GGA-PBE gives InSbSeTe2 [Imm2] a ΔE_f of -0.1 eV atom⁻¹.